Simulation summary

Task: estimate the ωB97X-D3(BJ) result for gaseous ScEt3⁺ (doublet, cation of: triethylscandium).
Answer: Hirshfeld charge on the Sc atom 0.60 e, least positive Hirshfeld charge on one ethyl ligand -0.01 e, most positive Hirshfeld charge on one ethyl ligand 0.41 e, Hirshfeld spin population on the Sc atom 0.12, lowest Hirshfeld spin population on one ethyl ligand 0.01 and highest Hirshfeld spin population on one ethyl ligand 0.86